Crystal & Space group & Functional & Volume [Å³ per atom] \\
\hline
Sr2Ca2IBr7 & Cm & DFT-LDA & 32.6 \\
Al$_2$Ga$_2$In$_3$As$_7$ & I-4m2 & GGA-PBEsol & 25.0 \\